{"compound": "Sr5Ti2N6", "space_group": "C2/c", "method": "HSE06", "net magnetic moment μ [μB/atom]": 0.0}
{"compound": "Y3CS", "space_group": "C2", "method": "PBEsol", "net magnetic moment μ [μB/atom]": 0.0}
{"compound": "La2CuAlO6", "space_group": "R-3", "method": "r2SCAN+U", "net magnetic moment μ [μB/atom]": 0.0}
{"compound": "Sc6OsTe2", "space_group": "P-62m", "method": "r2SCAN+rVV10", "net magnetic moment μ [μB/atom]": 0.0}
{"compound": "CsRbZnTiO4", "space_group": "I-4", "method": "r2SCAN", "net magnetic moment μ [μB/atom]": 0.0}
{"compound": "In4SnS4", "space_group": "Pa-3", "method": "HSEsol", "net magnetic moment μ [μB/atom]": 0.0}
{"compound": "CrCd3Al28Sb32", "space_group": "P-43m", "method": "r2SCAN+rVV10", "net magnetic moment μ [μB/atom]": 0.0}